DFT results

Compound; Space group; System; Theory; Remark; Result; measured
one additional Ca atom in an amorphous SiOₓ network with x = 1.5; -; cell average, taking the minimum-energy configuration from each cell; r2SCAN; "not checked against measurements; the glass is a bond-switching model"; charge-state transition level (+1/+2) referenced to the VBM 1.50 eV; -
free-standing HfO2 slab (parent phase: polar orthorhombic Pca21, orientation: (111), cation layers: 2); -; polar axis along c, 4 H2O adsorbed on each surface per 45 Å² cell; one-shot HSE06 on r2SCAN+rVV10 orbitals and geometries; not checked against measurements; bulk energy of the parent phase with respect to monoclinic P21/c bulk 71.9 meV per cation; -
OH(ad) → H(ad) + O(ad) on PtSi(011) (Si termination, b < a < c); -; -; rev-vdW-DF2; "not checked against measurements; the surface itself rearranges"; reaction energy with each species adsorbed separately 0.42 eV; -
β-Ga2O3 (space group C2/m) doped with 9.5×10²⁰ cm⁻³ W substituting for 2.5% of the Ga; -; charge-neutral periodic doping, site bonded to 6 oxygen atoms, cell fixed to the undoped r2SCAN lattice, no spin-orbit interaction; r2SCAN; "not checked against measurements; dopant states pin the Fermi level, so the carrier count is an estimate"; M_rms·V_cell for dopant scattering of electrons (q = 0.67 Å⁻¹, states 1.19 eV from E_c) 26 eV Å³; -
corundum (alumina); -; substitutional As on the Al site, charge -1, spin 1/2, about C3 symmetry, nucleus: As with 3 O at 1.98 Å, part of the defect and with the most spin; DD-PBE0 on HSE06 geometries; the isotropic part lacks core polarization; "⁷⁵As isotropic hyperfine coupling constant a_iso -371 MHz; ⁷⁵As dipolar hyperfine coupling A_dip (A∥ = A_iso + 2A_dip) 338 MHz"; -
gaseous Re(NH2)⁺; -; cation of: amidorhenium; ωB97M-V//ωB97X-D3(BJ); -; 2S+1 (ground state) 6; -
pristine Cu(111) surface; -; reaction SiH2Cl2 → SiH2Cl* + Cl* (dissociative adsorption), surface supercell of 0.88 nm²; transition-state theory on rev-vdW-DF2//r2SCAN+rVV10; r2SCAN+rVV10 missed its lab check on barriers; "log10(k/s⁻¹) from the adsorbed state at 300 °C 8.9; log10(k/s⁻¹) from the adsorbed state at 400 °C 9.5"; -
an isolated pair of neutral Cs and Bi atoms; -; lowest electronic state found, relative to the separate atoms; scalar-relativistic PBE0; "not checked against measurements; lacks spin-orbit coupling, which matters here"; "pair potential V(r) at r = 2 Å 10.28 eV; pair potential V(r) at r = 2.2 Å 4.777 eV; pair potential V(r) at r = 2.4 Å 2.093 eV; pair potential V(r) at r = 2.6 Å 0.848 eV; pair potential V(r) at r = 2.8 Å -0.071 eV; pair potential V(r) at r = 3 Å -0.609 eV"; -
bixbyite indium oxide; -; substitutional Cu on the In site, In site with S6 symmetry, charge state +2, free-carrier scattering neglected; PBEsol (partly with r2SCAN force constants) + T-matrix and Boltzmann transport; "the same calculation in r2SCAN missed its lab check on dopants that give free carriers; the defect's scattering is probably a little low; sensitive to a small gap between the defect's levels"; concentration of defects at which the phonon thermal conductivity at 300 K falls by 10% 1e+20 cm⁻³; -
Ni2Si; Pnma; (101) surface, outer planes as cut: Si/Si/Ni/Ni at depths of 0.0/0.8/1.1/1.4 Å, axes: 5.0 × 3.7 × 7.0 Å; RPBE//rev-vdW-DF2; not checked against measurements; WF 4.56 eV; Ni2Si (Pnma): work function 4.94 eV
P42/nmc tetragonal HfO2, Al on 12.5% of cation sites, compensating O vacancies on 3.12% of O sites; -; on a (111) polar-phase template at 0% epitaxial strain, in its own energetically favored orientation, one Hf28Al4O62 quasirandom configuration; r2SCAN+rVV10; the tetragonal cell is distorted, and is tetragonal only on average; "average Bader charge of Al 2.58 e; average Bader charge of Hf 2.73 e; average Bader charge of O -1.40 e"; -
the aqueous cleavage of the Si-Br bond of Si(SiH3)3-Br (a cluster model of silicon after a halogen's etch) by HF; -; 3 further explicit waters, etchant at 1 mol/L, associative path; ωB97M-V/C-PCM//B3LYP-D4; "this method missed its lab check; the change with temperature is unreliable; rough, as its top isn't a saddle"; per-bond log10 TST rate (rate in s⁻¹) for 1 M etchant at T = 80 °C 5.4; -